Computed values

1. TmHI$_{2}$ [P6$_{3}$/mmc]: rev-vdW-DF2 V/N 25.5 Å3/atom
2. Pd$_{5}$AuIn$_{3}$ [P6$_{3}$/mcm]: r2SCAN density 11.64 g cm⁻³, decomposition energy ΔE$_{d}$ (compound minus competing phases) 32 meV per atom, atomization energy per atom 3.95 eV per atom, total DOS at the Fermi energy 0.34 per eV per atom
3. InSn$_{2}$S$_{4}$ [Cmmm]: r2SCAN+rVV10 density 4.78 g cm⁻³, decomposition energy ΔE$_{d}$ (compound minus competing phases) 56 meV per atom, atomization energy per atom 3.66 eV per atom, total DOS at the Fermi energy 0.25 per eV per atom
4. Sc$_{5}$O$_{7}$ [C2/m]: r2SCAN V/N 12.3 Å3/atom
5. Ag$_{16}$ScAl$_{7}$B$_{8}$O$_{32}$ [I$\bar{4}$]: HSE06 magnetic moment per atom 0.00 Bohr magnetons per atom
6. Sc$_{2}$Se$_{5}$O$_{13}$ [P$\bar{1}$]: r2SCAN+rVV10 rigidity modulus 29 GPa, modulus of elasticity 71 GPa
7. CeMgPd (21$\bar{3}$1) [P$\bar{6}$2m]: r2SCAN E$_{surf}$ 1.03 J/m²
8. Y$_{4}$BBr$_{5}$ [C2/m]: r2SCAN, with faces that a learned potential relaxed and DFT didn't 5 nm particle formation energy from slabs optimized with a machine learning potential rather than DFT -1.551 eV per atom
9. Sr$_{3}$Al$_{3}$N$_{5}$ [P$\bar{1}$], neutral nitrogen monovacancy, nitrogen chemical potential at its upper limit: r2SCAN E$_{f}$ 4.18 eV
10. Cu$_{2}$Al$_{2}$Te$_{3}$Se [C2]: the study of doping limits (r2SCAN+rVV10, against HSE06's band edges) n-type pinning energy below the CBM 1.195 eV, p-type pinning energy relative to the VBM -0.22 eV
11. Ga(IO$_{3}$)$_{3}$ [P6$_{3}$]: r2SCAN magnetic moment per atom 0.00 Bohr magnetons per atom
12. Cu$_{2}$GeTe$_{2}$Se [Imm2]: RPBE (remark: −3.36 eV on another face) RPBE-calculated ΔE$_{ads}$(H) − ΔE$_{ads}$(OOH) -3.77 eV
13. SrFe$_{2}$Sb$_{2}$O$_{8}$ [P2$_{1}$/c]: r2SCAN+U formation energy of a surface O vacancy 1.48 eV
14. Rh$_{2}$Be$_{2}$Zn [I4/mmm]: r2SCAN magnetic moment per atom 0.00 Bohr magnetons per atom
15. Hg$_{16}$Be$_{16}$OTe$_{31}$ [C2]: HSEsol ΔE$_{f}$ -0.40 eV per atom
16. BiInTe [Pnma]: r2SCAN density 6.90 g cm⁻³, decomposition energy ΔE$_{d}$ (compound minus competing phases) -7 meV per atom, atomization energy per atom 2.64 eV per atom
17. BaSb$_{2}$Se$_{4}$ [P2$_{1}$/c]: HSE06 theoretical bandgap energy 1.73 eV
18. Er$_{3}$Cu$_{3}$Sb$_{4}$ [I$\bar{4}$3d]: a search for surface states (r2SCAN) (remark: may differ on a face or cut of like energy; a narrow gap among heavy atoms, without spin-orbit coupling; 4f levels left out) theoretical intrusion of empty surface bands into the bulk gap 0.00 eV, theoretical extension of filled surface states into the gap from the valence band edge 0.40 eV, theoretical energy range of the band gap covered by surface states 0.40 eV
19. Cs$_{4}$Au$_{7}$Sn$_{2}$ [R$\bar{3}$m]: r2SCAN density 8.69 g cm⁻³, decomposition energy ΔE$_{d}$ (compound minus competing phases) -45 meV per atom, atomization energy per atom 2.98 eV per atom, total DOS at the Fermi energy 0.24 per eV per atom
20. MoSb2O6 [Fmm2]: r2SCAN+rVV10 rigidity modulus 39 GPa, modulus of elasticity 94 GPa
21. AgPd$_{2}$Se$_{3}$ [P$\bar{3}$m1]: r2SCAN+rVV10 ΔE$_{f}$ -0.31 eV per atom
22. Ag2ZnSiS4 [Pc], (010) surface, atoms: as cut: r2SCAN+rVV10 ionisation potential from a semi-local functional 5.46 eV, semilocal EA 3.22 eV
23. ScHf$_{2}$Sb (110) [I$\bar{4}$]: r2SCAN (remark: on (110), O next to Hf and Sc, H to Hf) DFT-r2SCAN reaction barrier for H$_{2}$O dissociation from the adsorbed molecular precursor 0.00 eV, r2SCAN TS energy for H$_{2}$O dissociation relative to the gas-phase molecule and clean surface -1.019 eV
24. Ga$_{2}$VO$_{4}$ [Imma]: r2SCAN+U density 5.78 g cm⁻³, decomposition energy ΔE$_{d}$ (compound minus competing phases) 49 meV per atom, total DOS at the Fermi energy 0.04 per eV per atom